Computed values

Q: What does LDA give for a neutral vacancy on the Pt sublattice (VPt) (next to 1 Ni, 8 Pt and 3 Zn) in orthorhombic Pt<sub>6</sub>NiZn<sub>2</sub> (space group Fmmm) (27-atom cell)?
A: The density of states within about 0.4 eV of the Fermi level is 0.977 states/eV per atom.

Task: estimate the r2SCAN result for a neutral vacancy on the Fe sublattice (VFe) in tetragonal YNb<sub>2</sub>Fe<sub>2</sub> (space group I4/mmm) (25-atom cell) (remark: doubtful).
Answer: density of states within about 0.4 eV of the Fermi level 0.808 states/eV per atom, spin polarisation near the Fermi level -6.22 %, net spin moment of the cell 1.512 μB and largest spin moment on one atom 3.138 μB

Task: estimate the PBEsol result for VCo2Ge (space group I4/mmm).
Answer: density of states within about 0.4 eV of the Fermi level 1.110 states/eV per atom, spin polarisation near the Fermi level 10.84 %, shear modulus (Hill average) 62.49 GPa, Young's modulus (Hill average) 171.4 GPa, elastic constant C11 355.8 GPa and elastic constant C12 98.90 GPa

Q: What does r2SCAN give for a neutral vacancy on the Pd sublattice (VPd) (site 1 of 4) in tetragonal MgTi<sub>2</sub>Pd<sub>9</sub> (space group P4/mmm) (48-atom cell)?
A: The density of states within about 0.4 eV of the Fermi level is 0.536 states/eV per atom.